Computed values

Formula & System & Theory & Remark & Result \\
\hline
reaction Ir(C2H4)2(acac)* → Ir(C2H4)2* + acac* on Ir(111) precovered with 5.6 NH per nm² & 1.61 nm² cell, acac: acetylacetonate & harmonic transition-state theory on optB88-vdW//rev-vdW-DF2 & the same calculation in rev-vdW-DF2 missed its lab check on clean surfaces' barriers; the layer has a lower arrangement that the search missed; the search may have missed a lower arrangement of the layer; may be too fast, as any rise to the separated fragments isn't counted & log10 of the forward rate constant in s⁻¹ (200 °C) 8.8; log10 of the forward rate constant in s⁻¹ (300 °C) 9.7; log10 of the forward rate constant in s⁻¹ (400 °C) 10.2; log10 of the reaction probability per collision from the gas (300 °C, if the layer doesn't block it) 0.0 \\
the reaction Rh(hfac)(CO)2* → Rh(hfac)(CO)* + CO* on Rh(211) precovered with 5.6 NH per nm² & 1.78 nm² cell, hfac: hexafluoroacetylacetonate & harmonic transition-state theory on r2SCAN+rVV10//rev-vdW-DF2 & the same calculation in rev-vdW-DF2 missed its lab check on clean surfaces' barriers; the slab's lower magnetic state isn't used; may be too fast, as any rise to the separated fragments isn't counted & log10 of the forward rate constant in s⁻¹ (200 °C) 10.4; log10 of the forward rate constant in s⁻¹ (300 °C) 11.0; log10 of the forward rate constant in s⁻¹ (400 °C) 11.5; log10 of the reaction probability per collision from the gas (300 °C, if the layer doesn't block it) 0.0 \\
reaction Ni(CH$_2$CHCH)* → Ni* + CH$_2$CHCH* on Al/Ni-terminated NiAl(110) precovered with 6.4 Al(CH$_3$) per nm² & 0.94 nm² cell & harmonic transition-state theory on r2SCAN+rVV10//rev-vdW-DF2 & the same calculation in rev-vdW-DF2 missed its lab check on clean surfaces' barriers; the layer rearranges into a higher form than its reference, and a lower one may exist; an adsorbed state may be short-lived & log10 of the forward rate constant in s⁻¹ (200 °C) 7.3; log10 of the forward rate constant in s⁻¹ (300 °C) 8.3; log10 of the forward rate constant in s⁻¹ (400 °C) 9.1; log10 of the backward rate constant in s⁻¹ (300 °C, per site at unit coverages) 6.7 \\
bond-breaking step H$_2$O* → OH* + hydrogen adatom on molybdenum (321) with a preadsorbed N(CH$_3$)$_2$ density of 3.6 nm⁻² & 1.11 nm² cell & harmonic transition-state theory on RPBE//rev-vdW-DF2 & - & log10 of the forward rate constant in s⁻¹ (200 °C) 9.7; log10 of the forward rate constant in s⁻¹ (300 °C) 10.2; log10 of the forward rate constant in s⁻¹ (400 °C) 10.6; log10 of the backward rate constant in s⁻¹ (300 °C, per site at unit coverages) -4.2 \\
dissociation of adsorbed SiBrI$_2$ into adsorbed SiBrI and I on Mo/Si-terminated tetragonal MoSi$_2$(110) & - & harmonic transition-state theory on RPBE//rev-vdW-DF2 & further bonds break past the saddle & log10 of the forward rate constant in s⁻¹ (200 °C) 11.1; log10 of the forward rate constant in s⁻¹ (300 °C) 11.3; log10 of the forward rate constant in s⁻¹ (400 °C) 11.5; log10 of the backward rate constant in s⁻¹ (300 °C, per site at unit coverages) 10.3 \\